With r²SCAN, we obtain for Ge-site Ga (GaGe) in B2 Ge1 Mg2 Rh5 [P4/mbm, #127] (1 out of 4) an a-axis length of 9.330 Å, a cell parameter along the c axis of 2.909 Å, a ⟨dNN⟩ (dopant site, 8-fold coordination) of 2.570 Å and a relative change in volume per atom of -0.005 %.

With HSE06, we obtain for Ga substituting for Al in FeCu2Al4 [I4/mmm] (1 in 20) an average DOS within approximately ±0.4 eV of the Fermi level of 0.343 states/eV per atom.